1. hexagonal TiNb2MoN4 [P-6m2], Mo-site Sb (Sb_Mo), 1 in 4: PBEsol average DOS within approximately ±0.4 eV of the Fermi level 0.488 states/eV per atom
2. hexagonal MnB2 [P6/mmm], neutral N interstitial defect (N_i), 24-atom cell: PBEsol average DOS within approximately ±0.4 eV of the Fermi level 0.452 states/eV per atom, near-EF spin polarization -7.63 %, net spin magnetic moment per cell 0.840 Bohr magnetons, maximum atom-resolved spin moment 2.049 Bohr magnetons